Computed values

LaBa₂SbO₆ (C2/m, monoclinic) by r2SCAN => E_f -2.9 eV per atom
intermetallic Ni₄CuAl₃ (P4/mmm, tetragonal) by r2SCAN => E_f -0.5 eV per atom
KOsBr6 (R-3m) by r2SCAN+rVV10 => E_f -0.7 eV per atom
Nb2MnNi3 (P63/mmc) by r2SCAN => E_f -0.2 eV per atom
Mg2MnNpO8 (Cmmm) by r2SCAN => E_f -2.4 eV per atom
intermetallic Pt₉AuSn₂ (P4/mmm, tetragonal) by r2SCAN => E_f -0.2 eV per atom
TcK₂BrCl₅ (I4mm, tetragonal) by r2SCAN+rVV10 => E_f -1.6 eV per atom
barium copper chromium fluoride (Ba₂Cu₂CrF₁₂) (P1̄, triclinic) by r2SCAN+U => E_f -3.0 eV per atom
Rb2NaCeF6 (I4/m) by r2SCAN+U => E_f -3.5 eV per atom
Ti₄InN₂S (P6̄m2, hexagonal) by r2SCAN => E_f -1.5 eV per atom
Lu₂SrK₇B₁₅O₃₀ (R32, rhombohedral) by r2SCAN => E_f -2.7 eV per atom
C₂₄H₂₃NO₅S (P1, triclinic) by r2SCAN+rVV10 => E_f -0.2 eV per atom
silver chromium hafnium sulfide (AgCrHfS₄) (Imma, orthorhombic) by r2SCAN => E_f -1.2 eV per atom
intermetallic La₈AuIn₂ (C2/m, monoclinic) by r2SCAN => E_f -0.4 eV per atom
HfFe2Al10 (Cmcm) by r2SCAN => E_f -0.2 eV per atom
calcium nickel silicide (CaNi₄Si₆) (I4̄2m, tetragonal) by r2SCAN => E_f -0.4 eV per atom